Within PBE0-D3(BJ)/SMD//B3LYP-D4 with no outer waters, [Y(H2O)8]³⁺(aq) + C5H7O2⁻(aq) ⇌ [Y(C5H7O2)(H2O)6]²⁺(aq) + 2 H2O (ligand, in any protonation state: acetylacetonate) (remark: the same calculation in ωB97M-V/SMD missed its lab check; the method's mean absolute error on like measurements is 8.8 log units) is found to have a log stability constant (log₁₀ K) at 25 °C of 15.2. Within ωB97M-V/SMD//B3LYP-D4 with no outer waters, [ZrCl(H2O)7]3+ + Cl- = [ZrCl2(H2O)6]2+ + H2O (aqueous) (remark: this method missed its lab check; the method's mean absolute error on like measurements is 8.1 log units) is found to have a log stability constant (log₁₀ K) at 25 °C of 8.9 and a standard Gibbs energy of reaction (ΔrG°) at 25 °C of -50.6 kJ mol⁻¹. Within r²SCAN-D4/SMD//B3LYP-D4 with 12 explicit outer waters, the reaction [Ni(H2O)6]²⁺ + CH3O3S⁻ ⇌ [Ni(CH3O3S)(H2O)5]⁺ + H2O in aqueous solution (ligand, in any protonation state: methanesulfonate) (remark: the same calculation in ωB97M-V/SMD missed its lab check; the method's mean absolute error on like measurements is 1.9 log units) is found to have a log stability constant (log₁₀ K) at 25 °C of 3.3. NO3⁻ binding to [Pb(NO3)(H2O)4]⁺ in water to give [Pb(NO3)2(H2O)2] with release of 2 H2O (ligand, in any protonation state: nitrate) was studied in DLPNO-CCSD(T)/CBS//B3LYP-D4 plus ωB97M-V/SMD solvation with no outer waters (remark: the same calculation in ωB97M-V/SMD missed its lab check; the method's mean absolute error on like measurements is 9.5 log units; a structure keeps a stray imaginary mode), where its log stability constant (log₁₀ K) at 25 °C equals 6.3. aqueous complex formation ([Zn(C2H8N2)(H2O)4]^2+ + C2H8N2 = [Zn(C2H8N2)2(H2O)2]^2+ + 2 H2O) (ligand, in any protonation state: ethylenediamine) was studied in PBE0-D3(BJ)/SMD//B3LYP-D4 with no outer waters (remark: the same calculation in ωB97M-V/SMD missed its lab check; the method's mean absolute error on like measurements is 8.8 log units), where its log stability constant (log₁₀ K) at 25 °C equals 10.9. the aqueous equilibrium [FeCl4]⁻ + Cl⁻ + H2O ⇌ [FeCl5(H2O)]²⁻ was studied in PBE0-D3(BJ)/SMD//B3LYP-D4 with 12 explicit outer waters (remark: the same calculation in ωB97M-V/SMD missed its lab check; the method's mean absolute error on like measurements is 2.2 log units), where its log stability constant (log₁₀ K) at 25 °C equals -6.4. the aqueous equilibrium [Ni(H2O)6]²⁺ + C4H4O6²⁻ ⇌ [Ni(C4H4O6)(H2O)5] + H2O (ligand, in any protonation state: L-tartrate) was studied in PBE0-D3(BJ)/SMD//B3LYP-D4 with no outer waters (remark: the same calculation in ωB97M-V/SMD missed its lab check; the method's mean absolute error on like measurements is 8.8 log units), where its log stability constant (log₁₀ K) at 25 °C equals 10.5. the reaction [Fe(C3H4N2)(H2O)5]³⁺ + C3H4N2 ⇌ [Fe(C3H4N2)2(H2O)4]³⁺ + H2O in aqueous solution (ligand, in any protonation state: pyrazole) was studied in ωB97M-V/SMD//B3LYP-D4 with no outer waters (remark: this method missed its lab check; the method's mean absolute error on like measurements is 8.1 log units), where its log stability constant (log₁₀ K) at 25 °C equals 2.9 and its standard Gibbs energy of reaction (ΔrG°) at 25 °C equals -16.6 kJ mol⁻¹. the equilibrium in water between reactants [Cu(C2H8N2)(H2O)]⁺ + C2H8N2 and products [Cu(C2H8N2)2]⁺ + H2O (ligand, in any protonation state: ethylenediamine) was studied in PBE0-D3(BJ)/SMD//B3LYP-D4 with 12 explicit outer waters (remark: the same calculation in ωB97M-V/SMD missed its lab check; the method's mean absolute error on like measurements is 2.2 log units; a structure keeps a stray imaginary mode), where its log stability constant (log₁₀ K) at 25 °C equals 6.7. the reaction [Co(H2O)6]³⁺ + C2H3O2⁻ ⇌ [Co(C2H3O2)(H2O)5]²⁺ + H2O in aqueous solution (ligand, in any protonation state: acetate) was studied in ωB97M-V/SMD//B3LYP-D4 with 12 explicit outer waters (remark: this method missed its lab check; the method's mean absolute error on like measurements is 1.8 log units), where its log stability constant (log₁₀ K) at 25 °C equals 5.0 and its standard Gibbs energy of reaction (ΔrG°) at 25 °C equals -28.4 kJ mol⁻¹. the ligand exchange [Fe(H2O)6]²⁺ + C2H4NO2⁻ ⇄ [Fe(C2H4NO2)(H2O)4]⁺ + 2 H2O in aqueous medium (ligand, in any protonation state: glycinate) was studied in ωB97M-V/SMD//B3LYP-D4 with no outer waters (remark: this method missed its lab check; the method's mean absolute error on like measurements is 8.1 log units), where its log stability constant (log₁₀ K) at 25 °C equals 12.4 and its standard Gibbs energy of reaction (ΔrG°) at 25 °C equals -70.6 kJ mol⁻¹. the reaction [Ni(H2O)6]²⁺ + C2F3O2⁻ ⇌ [Ni(C2F3O2)(H2O)5]⁺ + H2O in aqueous solution (ligand, in any protonation state: trifluoroacetate) was studied in LC-ωPBE-D3(BJ)/SMD//B3LYP-D4 with no outer waters (remark: the same calculation in ωB97M-V/SMD missed its lab check; the method's mean absolute error on like measurements is 8.8 log units), where its log stability constant (log₁₀ K) at 25 °C equals 3.5.